Computed values

In₃Ga₃WO₁₂ (R3), (0001) plane strained biaxially by +2%, remaining dimensions unchanged
functional: r²SCAN+rVV10
E(ε) − E(0): 7.707 meV per atom
average in-plane stress (tensile positive): 5.873 GPa